{"compound": "α-Ge", "system": "substitutional manganese dopant, lattice fixed at experiment, charge -2, spin S = 5/2, close to Td symmetry", "method": "PBEsol on HSE06 geometries", "net spin on all the Ge atoms [electrons]": 0.86, "net spin on all the Mn atoms [electrons]": 4.14}